The (112̄0) facet of PbS (lead(II) sulfide) in #186 (d_slab = 8.2 Å) was studied in LAK, where its theoretical smallest valence-to-conduction band gap at the same k-point equals 1.932 eV. Experimentally, bulk PbS (rocksalt, Fm-3m) has a smallest direct gap of 0.41 eV (300 K).
Within PBEsol+D3(BJ), the (100) surface of SnSiO4 in P-421m (9.1 Å film) is found to have a theoretical smallest valence-to-conduction band gap at the same k-point of 1.653 eV.
A two-dimensional (2D) nanosheet of BiS₃Sb in #160 (2-layer slab) was studied in DFT (LDA), where its theoretical smallest valence-to-conduction band gap at the same k-point equals 0.443 eV.
Within DFT-PBEsol, a S₂SeZn₃(010) slab in #44 (d_slab = 17.3 Å) is found to have a theoretical smallest valence-to-conduction band gap at the same k-point of 1.879 eV.
a Ge₃Si(010) slab in #44 (6.5 Å thick hydrogen-passivated film) was studied in DFT-PBE, where its theoretical smallest valence-to-conduction band gap at the same k-point equals 0.886 eV.
Within DFT-PBEsol, a Li₃PS₂Se₂(110) slab in #42 (d_slab = 14.4 Å) is found to have a theoretical smallest valence-to-conduction band gap at the same k-point of 2.101 eV.
Within DFT-PBEsol, a cubic boron arsenide(110) slab (d_slab = 6.7 Å) is found to have a theoretical smallest valence-to-conduction band gap at the same k-point of 1.558 eV. Measurements on bulk BAs (F-43m) find a smallest direct gap of 4.12 eV (298 K, ellipsometry).
The (110) facet of MgCrO₄ (magnesium chromate) in #141 (d_slab = 7.0 Å) was studied in DFT-r2SCAN (remark: doubtful), where its theoretical smallest valence-to-conduction band gap at the same k-point equals 1.984 eV.